DFT results

At the SevenNet-l3i5 (machine-learned potential) level, SiGe(100) surface [#119] (5.9 Å slab, dangling bonds saturated with H) shows a surface energy referenced to the bulk and molecular H₂ of 0.301 J/m2.
According to PBEsol, the (0001) surface of 4H-Ge [P63/mmc] (13.3 Å film, hydrogen-capped) has a surface energy referenced to the bulk and molecular H₂ of 0.194 J/m2.
At the SevenNet-0 (machine-learned potential) level, silicon-I(111) surface (18.8 Å slab, dangling bonds saturated with H) shows a surface energy referenced to the bulk and molecular H₂ of -0.037 J/m2.
According to SevenNet-0 (machine-learned potential), 3C-silicon carbide(110) surface [#216] (15.4 Å slab, dangling bonds saturated with H) has a surface energy referenced to the bulk and molecular H₂ of -0.223 J/m2.